DFT results

RhInO₃ perovskite
functional: r2SCAN+rVV10
formation energy: -1.39 eV per atom

VRuMgO₆ (P4̄2₁m)
functional: r2SCAN
formation energy: -2.03 eV per atom

VHfB₄ (P6/mmm)
functional: r2SCAN
formation energy: -0.88 eV per atom

C15 Pt₂Yb
functional: r2SCAN
formation energy: -1.12 eV per atom

Fe₄Ni₁₁S₁₆ (P3m1)
functional: r2SCAN
formation energy: -0.47 eV per atom

PtLaGe (R32)
functional: r2SCAN
formation energy: -1.19 eV per atom

FeSc₂H₂ (I4/mmm)
functional: r2SCAN
formation energy: -0.34 eV per atom

lithium iron arsenide (Pnma)
functional: PBE
formation energy: -0.39 eV per atom

Ni₆SiSe₄ (I4/mmm)
functional: r2SCAN+rVV10
formation energy: -0.32 eV per atom

Ga₂Ni₃La (P6/mmm)
functional: r2SCAN
formation energy: -0.50 eV per atom

LuTa2B6 (P6/mmm)
functional: r2SCAN
formation energy: -0.80 eV per atom

CaCoF4 (P2/c)
functional: r2SCAN+U
formation energy: -3.30 eV per atom